formula	symmetry	system	functional	calculated energy band gap [eV]
trigonal AgInP2Se6	#163	two-dimensional (2D) nanosheet, 4 layers	HISS	1.99